Simulation summary

Crystal; System; Theory; Remark; Result
reaction HfH(cyclo[CCHCHCHCH])* → Hf(cyclo[CCHCHCHCH])* + H* on Hf/N-terminated HfN(100); -; rev-vdW-DF2; this method missed its lab check; activation barrier relative to the adsorbed reactant 1.33 eV
the reaction HCOOH* → HCO* + OH* on Rh(211) precovered with 1.7 (EtCp) per nm²; 1.78 nm² cell; rev-vdW-DF2; this method missed its lab check on clean surfaces' barriers; "activation barrier relative to the adsorbed reactant 0.58 eV; activation energy of the reverse reaction from the separately adsorbed products 1.14 eV"
the reaction Ir(Me-amd)(CO)2* → Ir(Me-amd)(CO)* + CO* on Ir(111) precovered with 11.2 Al per nm²; 1.61 nm² cell, Me-amd: N,N'-dimethylacetamidinate; RPBE//rev-vdW-DF2; "the surface itself rearranges; an adsorbed state may be short-lived; the barrier may be far too high, as the path may not begin at the reactant's lowest pose; the search may have missed a lower arrangement of the layer"; activation barrier relative to the adsorbed reactant 1.65 eV
decomposition of AlH(CH₃)₂* to Al(CH₃)₂* + H* over aluminum-terminated Al₃Ti(110) with preadsorbed bromine (8.6 atoms/nm²); 1.4 nm² surface supercell; optB88-vdW//rev-vdW-DF2; "the same calculation in rev-vdW-DF2 missed its lab check on clean surfaces' barriers; the surface itself rearranges; the layer rearranges into a lower form than its reference; an adsorbed state may be short-lived; the layer has a lower arrangement that the search missed; counts from the reactant's rearranged layer; may include a further rebuilding of the surface; a lower path, on which other bonds change too, may exist"; activation barrier relative to the adsorbed reactant 0.40 eV
HCOOH* → COOH* + H* on Mo(321) precovered with 6.3 Br/nm²; 1.11 nm² surface supercell; rev-vdW-DF2; this method missed its lab check on clean surfaces' barriers; "activation barrier relative to the adsorbed reactant 0.37 eV; activation energy of the reverse reaction from the separately adsorbed products 0.97 eV; ΔEa,app (covered − clean), with gas-phase reference states 0.92 eV"
the reaction Co(CO)4* → Co(CO)3* + CO* on Si-terminated CoSi2(111) precovered with 8.1 H per nm²; 1.12 nm² cell; optB88-vdW//rev-vdW-DF2; "the same calculation in rev-vdW-DF2 missed its lab check on clean surfaces' barriers; the layer has a lower arrangement that the search missed"; "activation barrier relative to the adsorbed reactant 0.42 eV; ETS relative to the gas-phase reactant -1.42 eV"
elementary step CH₃CH(CH₃)OH* → CH₃CH(CH₃)O* + H* on C₂H₅-covered Ru(0001) with 4.9 preadsorbed C₂H₅ per nm²; 1.02 nm² surface supercell; RPBE//rev-vdW-DF2; "the layer has a lower arrangement that the search missed; the search may have missed a lower arrangement of the layer; the reactant is unbound in this method, so this means little"; activation barrier relative to the adsorbed reactant 0.75 eV
reaction cyclo[CCCHCHCH]* → CCHCHCHC* on Al/Cu-terminated θ-CuAl2(101); -; rev-vdW-DF2; this method missed its lab check; activation barrier relative to the adsorbed reactant 1.55 eV